| Formula | Space group | Functional | Remark | Formation energy [eV/atom] |
|---|---|---|---|---|
| LiAsSe2 | R3m | PET-OMAD-S (machine-learned potential) | - | -0.52 |
| In2LuAlSe5S | P1, triclinic | LDA | doubtful: it includes the strain energy of another functional's geometry | -0.90 |